rhombohedral perovskite BiAlO<sub>3</sub> by r2SCAN, at 0 K, by one route → spontaneous polarisation 93.0 μC/cm²